Computed values

formula  symmetry  theory  volume per atom [Å³ per atom]
Ni3In2Bi2  C2/m, No. 12  r2SCAN  20
Y2Sc3N5  Immm, No. 71  PET-MAD-S 1.6 (machine-learned potential)  13